Computed values

Q: What does optB86b-vdW give for the SnSe₂(1L)/Al₂Se₃(1L) stack (polar Al₂Se₃, α-In₂Se₃ prototype) ((1×1) on (1×1), polar sheet strained to be commensurate, on flipping its out-of-plane polarisation from away to towards SnSe₂) (remark: not checked against measurements; rough, as the gap is nearly or fully closed; sensitive to the choice of valence shells)?
A: The ΔE/A is 0.42 meV/Å².